{"formula": "amorphous InGaZnO4 of low density (5.53 g/cm³)", "case": "O atom (bonded to 1 In, 1 Ga and 1 Zn; 3.33 Å from the defect) at an O vacancy holding two H (charge 0; as two H on metals; the missing O was bonded to 1 In, 1 Ga and 1 Zn; nearest metals Zn at 2.6 Å, In at 2.6 Å, Ga at 2.7 Å, Zn at 2.9 Å and Zn at 3.2 Å)", "xc": "HSE06 on r2SCAN geometries", "remark": "such values missed their lab check; a learned potential made the glass", "quadrupole coupling C_Q of ¹⁷O [MHz]": 5.70}